First-principles data

compound, symmetry, case, method, remark, result
"GeCl4 on an unpassivated Si(100) wafer surface, p(2×2) with buckled dimers", -, "coverage 0.85 per nm², intact", rev-vdW-DF2//r2SCAN+rVV10, "the same calculation in r2SCAN+rVV10 missed its lab check; at best metastable, as a reacted form is lower in r2SCAN+rVV10", adsorption energy (negative if bound) -0.47 eV
α-quartz silica, P3_221, "point defect V_{Si}, charge -1, spin 1/2, about C1 symmetry", DD-PBE0 on HSE06 geometries, this charge is never the stable one, net spin on all the O atoms 1.00 electrons; net spin on all the Si atoms 0.00 electrons
the aqueous cleavage of the Y-O bond of Y(OH)F(H2O)-OY(OH)2(H2O) (a cluster model of Y2O3) by HCl, -, "3 further explicit waters, etchant at 1 mol/L, its parts already together, a path on which the metal first binds the new group", ωB97M-V/C-PCM//B3LYP-D4, "this method missed its lab check; the change with temperature is unreliable; the metal has fewer neighbors than in many solids, so may react far more easily than its film; the metal may hold too few waters; ωB97M-V's barriers on metals are below measured ones; forms with a further bridge, which can be much lower, were left out", "log10 of the Eyring rate per bond in s⁻¹ (80 °C, 1 mol/L of preassociated etchant) 1.7"
surface reaction CCHCHCHCC* + O* ⟶ CCCHCHCC* + OH* on the Mo(111) slab, -, -, harmonic transition-state theory on RPBE//rev-vdW-DF2, -, "log10 of the forward rate constant in s⁻¹ (200 °C, per site at unit coverages) 0.3; log10 of the forward rate constant in s⁻¹ (300 °C, per site at unit coverages) 2.6; log10 of the forward rate constant in s⁻¹ (400 °C, per site at unit coverages) 4.2; log10 of the backward rate constant in s⁻¹ (300 °C, per site at unit coverages) 1.5"
substitutional I at the Zr site 4.3 Å below the Si-terminated ZrSi2(021) surface, -, "axes c < a < b, I relaxes off the site", rev-vdW-DF2, this method missed its lab check on pure metals, "substitution energy (I taken from gaseous HI minus ½ H2, Zr returned to solid Zr) 6.15 eV"
surface reaction RuCl2(CO)3* + Si* ⟶ RuCl(CO)3* + SiCl* on the Ru(0001) slab, -, -, harmonic transition-state theory on rev-vdW-DF2, "this method missed its lab check on barriers; only an estimate, as no saddle converged; further bonds break past the saddle", "log10 of the forward rate constant in s⁻¹ (200 °C, per site at unit coverages) 6.2; log10 of the forward rate constant in s⁻¹ (300 °C, per site at unit coverages) 7.2; log10 of the forward rate constant in s⁻¹ (400 °C, per site at unit coverages) 7.9; log10 of the backward rate constant in s⁻¹ (300 °C, per site at unit coverages) 3.4"
gas-phase dissociative electron attachment e⁻ + AlMe2Br → AlMe2 + Br⁻, -, -, CCSD(T)//ωB97X-D3(BJ), not checked against measurements, thermochemical threshold energy at 0 K 1.31 eV
tetragonal (P42/nmc) Hf0.5Zr0.5O2 with Ca on 3.12% of the cation sites and compensating vacancies on 1.56% of the O sites, -, "stress-free, one quasi-random Zr16Hf15CaO63 cell", r2SCAN+rVV10, -, density 8.070 g/cm³; effective polar phonon frequency 183 cm-1
Ca-substituted polar orthorhombic HfO2 with Ca on 3.12% of cation sites and 1.56% of the O sites vacant to compensate it, -, "(111) film at +1% biaxial strain, one quasi-random Hf31CaO63 cell, single domain, axis 1 the long one and 3 along the polarization as counted from fluorite", r2SCAN+rVV10, not checked against measurements, elastic constant C44 90 GPa; elastic constant C55 83 GPa; elastic constant C66 120 GPa
gas-phase diatomic FeO dissociating to Fe + O, -, -, PBE0-D3(BJ)//ωB97X-D3(BJ), not checked against measurements, bond dissociation energy at 0 K 4.13 eV
wurtzite GaN co-doped with Ca (8.33% of cation sites) and Ti (8.33% of cation sites), -, "stress-free, one quasi-random Ga40Ca4Ti4N48 cell", DFT (PBEsol), not checked against measurements, static permittivity perpendicular to c (at fixed strain) 11.37; static permittivity along c (at fixed strain) 13.94
amorphous In-Ga-Zn oxide (In:Ga:Zn = 1:1:2), -, "Zn atom (bonded to 4 O at 1.90 to 2.07 Å), defect-free, quenched sample 2", LAK on r2SCAN geometries, such values missed their lab check; a learned potential made the glass, quadrupole coupling C_Q of ⁶⁷Zn -19.8 MHz
gas-phase fragmentation of the rearranged CHF2CH2⁺ cation to H⁺ and neutral CHF2CH, -, "parent molecule: 2,2-difluoroethyl radical", ωB97M-V//ωB97X-D3(BJ), not checked against measurements, dissociation energy at 0 K 10.74 eV
the reaction BH2N(C(CH3)(NCH3))(CH3)* → BHN(C(CH3)(NCH3))(CH3)* + H* on Cu(111), -, -, harmonic transition-state theory on r2SCAN+rVV10//rev-vdW-DF2, the same calculation in rev-vdW-DF2 missed its lab check on barriers, "log10 of the forward rate constant in s⁻¹ (200 °C) 6.6; log10 of the forward rate constant in s⁻¹ (300 °C) 7.8; log10 of the forward rate constant in s⁻¹ (400 °C) 8.7; log10 of the backward rate constant in s⁻¹ (300 °C, per site at unit coverages) 10.8; log10 of the reaction probability per collision from the gas (300 °C) 0.0"
amorphous In-Ga-Zn-O (In:Ga:Zn = 10:1:1), -, "O atom (neighbours In at 2.05 Å (which has 4 O), In at 2.05 Å (5 O), In at 2.07 Å (5 O)), defect-free, quenched sample 3", LAK ΔSCF on r2SCAN geometries, not checked against measurements; a learned potential made the glass, core-level O 1s binding-energy shift (relative to its element's mean in the defect-free film) 0.07 eV
the reaction WCl6* + AlH2* → WCl5* + AlH2Cl* on W(110), -, -, optB88-vdW//rev-vdW-DF2, "the same calculation in rev-vdW-DF2 missed its lab check; only an estimate, as no saddle converged", activation barrier from the separately adsorbed reactants 0.34 eV